Calculated properties

Calculations on gaseous Ga(SiCl3)Cl2 (name: dichloro(trichlorosilyl)gallium) with ωB97X-D3(BJ) yield a Ga-Si distance of 2.371 Å, a Ga-Cl distance (center to ligand) of 2.125 Å, a Cl-Ga-Cl angle of 116 degrees, a smallest Cl-Ga-Si angle of 121 degrees and a largest Cl-Ga-Si angle of 123 degrees.

Calculations on gaseous Ga(SiCl3)Cl2⁺ (doublet, cation of: dichloro(trichlorosilyl)gallium) with ωB97X-D3(BJ) yield a Ga-Si distance of 2.637 Å, a Ga-Cl distance (center to ligand) of 2.068 Å, a Cl-Ga-Cl angle of 143 degrees, a smallest Cl-Ga-Si angle of 108 degrees and a largest Cl-Ga-Si angle of 109 degrees.

With ωB97X-D3(BJ), we obtain for the gas-phase silylation reaction Ga(CH<sub>3</sub>)<sub>3</sub> + SiH<sub>4</sub> → Ga(SiH<sub>3</sub>)(CH<sub>3</sub>)<sub>2</sub> + CH<sub>4</sub> a Ga-Si distance (new bond in the first product) of 2.40 Å, a Ga-Si Mayer bond order (new bond in the first product) of 0.92, a Hirshfeld charge on the Ga in the first product of 0.43 e, a H-C distance (new bond in the second product) of 1.10 Å and a H-C Mayer bond order (new bond in the second product) of 1.00.